* Be2Sn2As3P in C2, neutral missing Sn atom, Sn-rich growth conditions: DFT (r2SCAN) (remark: ends as As on Sn's site beside a vacancy of As) change in net magnetisation 0.0 μ_B
* epsilon-Cu3Sn in Cmcm, neutral Sn vacancy, site 4c at 0 0.93 0.25, Sn-rich: DFT (r2SCAN) (remark: ends as Cu on Sn's site beside a vacancy of Cu) defect formation enthalpy ΔHf 0.77 eV
* Ti6In2O in C2/m, (110) surface, ending in TiIn over 2 Ti: DFT (r2SCAN) local magnetic moment of the topmost Ti atoms 0.47 μ_B
* CdIn4As4Se in R3m, substitutional C impurity at the As site, at (0, 0, 0.25), Wyckoff 3a: r²SCAN+rVV10 with HSE06 band edges (0/−1) CTL above the VBM 0.04 eV, (0/−1) CTL below the CBM 0.39 eV
* SnS in Cmc21, (150) surface, ending in S over Sn and S, from the bulk band edges: r²SCAN+rVV10 IP 5.20 eV [measured: SnS (Pnma): ionisation energy 4.71 eV (single crystal, 300 K, XPS)]
* Cd4TeSe2S in I-42m: r²SCAN+rVV10 calculated SOC-corrected minimum direct gap 0.96 eV
* CaBi2O4(0001) surface in R-3m, top layer Bi, then O: r²SCAN+rVV10 surface energy per unit area 0.14 J m⁻²
* AgMg2InS4 in I-42m, missing In atom: r²SCAN with HSE06 band edges (remark: further charges may be stable) no. of unpaired e⁻ (charge +3) 0.00, no. of unpaired e⁻ (charge +1) 0.00, no. of unpaired e⁻ (charge 0) 1, no. of unpaired e⁻ (charge -1) 0.00, no. of unpaired e⁻ (charge -2) 1, no. of unpaired e⁻ (charge -3) 0.00
* Zn4V2O9 in P21, Li on Zn's site, site 2a at 0.26 0.38 0.74: hybrid DFT (HSE06) (remark: further charges may be stable) (+1/−1) CTL above the VBM 0.70 eV, (+1/−1) CTL below the CBM 3.30 eV
* Cs(C2HO4)(C2H2O4)·2H2O(10-1) surface in P-1, top layer O, then 2 H: r²SCAN+rVV10 calculated surface electronic gap 3.34 eV
* HoCu4In in F-43m, (110) surface, ending in half a plane of Cu over HoCu2In: DFT (r2SCAN) workfunction 4.18 eV
* Rb2Se2(11-20) surface in P-62m, top layer 2 Rb, then Rb and 6 Se, from the bulk band edges: hybrid DFT (HSE06) electron affinity χ 1.50 eV
* BaPd3Cu2 in P6/mmm, (10-11) surface, ending in half a plane of Cu over Pd: DFT (r2SCAN) workfunction 4.12 eV
* 1T-tin diselenide in P-3m1, substitutional Ga impurity at the Sn site, in the growth regime where the defect forms most readily: r²SCAN+rVV10 with HSE06 band edges charge-state +1 formation energy (EF at the VB maximum) 0.86 eV, charge-state 0 formation energy (EF at the VB maximum) 1.12 eV, charge-state -1 formation energy (EF at the VB maximum) 1.64 eV
* Ba2Ag(PO4)2(001) surface in C2/m, top layer O, then O and Ba: DFT (r2SCAN) outward shift δz of outer O atoms with respect to mid-slab -0.03 angstrom
* cubic yttria in Ia-3, substitutional F impurity at the O site: hybrid DFT (HSE06) (remark: further charges may be stable) zero-phonon line for hole capture in charge state 0 5.06 eV, reorganisation energy λ for hole capture by a centre of charge 0 1.25 eV, avg. phonon energy (h⁺ capture at q = 0) 50 meV, lower bound on the HR factor for hole capture at charge 0 24.8, classical hole capture barrier from the configuration coordinate diagram (initial charge 0) 2.91 eV, free-to-bound emission peak (radiative hole capture, initial q = 0) 3.81 eV